DFT results

At the PET-OMAD-S (machine-learned potential) level, half-Heusler ScPdBi (space group F-43m) shows a volume of 22.0 Å3/atom.

At the GFN1-xTB (tight binding) level, AlGa3N4 (space group Pmm2) shows a volume of 12.8 Å3/atom.